| formula | space group | functional | result |
|---|---|---|---|
| InNiBi | No. 216 | r²SCAN | volumetric mass density 9.762 g/cm3; mean nearest-neighbour distance 2.765 Å; a-axis lattice constant 6.384 Å; mean bond length between the Bi site and its 4 nearest neighbours 2.765 Å |
| In6N2P2SbAs | No. 1 | PET-MAD-S 1.6 (machine-learned potential) | G_VRH 32.02 GPa; E_Hill 83.93 GPa; Poisson's ratio νH in the Hill approximation 0.311; Vickers hardness (empirical model) 4.835 GPa; longitudinal wave speed cL in a polycrystal 4.494 km s⁻¹; aggregate shear-wave velocity VS 2.356 km s⁻¹ |